We ran DFT-HSE06 on PuLiCs2Br6 (P-3m1, #164) and found that its theoretical band gap Eg is 3.5 eV.
When SiH3I (P21/c) is calculated with DFT-HSE06, the theoretical band gap Eg is 5.1 eV.